Within r²SCAN, HgNaTi (Cmcm) (remark: the magnetic order is undecided) is found to have a magnetic moment of 0.00 μB/atom.
Within r²SCAN+U+rVV10, TiSbO2 (P-3m1) is found to have a volume of 17.1 Å³/atom.